At the BLYP level, the (100) surface of ScRhAu2 in I-4m2 (6.1 Å film) (remark: doubtful: it includes the strain energy of another functional's geometry) shows a surface energy of 1.2 J m⁻².
According to GAM, the tetragonal AgLi$_{2}$AsS$_{4}$(100) surface in I$\bar{4}$2m, #121 (film 8.3 angstroms in thickness) (remark: doubtful: it includes the strain energy of another functional's geometry) has a surface energy of 0.5 J m⁻².
According to PET-OMat-S (machine-learned potential), the monoclinic Ni$_{3}$Pt$_{5}$Co$_{2}$(100) surface in C2/m, #12 (film 4.1 angstroms in thickness) has a surface energy of 2.3 J m⁻².
According to PET-OMat-S (machine-learned potential), the tetragonal Ni$_{4}$IrSc$_{5}$(110) surface in P4/mmm, #123 (film 6.6 angstroms in thickness) has a surface energy of 1.3 J m⁻².
According to HSEsol, the (100) surface of Ba2Sr3Pd in Immm (11.0 Å film) (remark: doubtful: it includes the strain energy of another functional's geometry) has a surface energy of 0.5 J m⁻².
At the r2SCAN+rVV10 level, the cubic MnK$_{2}$H$_{6}$(110) surface in Fm$\bar{3}$m, #225 (film 8.6 angstroms in thickness) shows a surface energy of 0.3 J m⁻².
At the HISS level, the (101) surface of La4YSn3 in I4/mcm (13.9 Å film) (remark: doubtful: it includes the strain energy of another functional's geometry) shows a surface energy of 0.9 J m⁻².
At the PET-OMAD-S (machine-learned potential) level, the orthorhombic Al$_{2}$InAs$_{3}$(100) surface in Pmn2$_{1}$, #31 (film 6.2 angstroms in thickness) shows a surface energy of 0.7 J m⁻².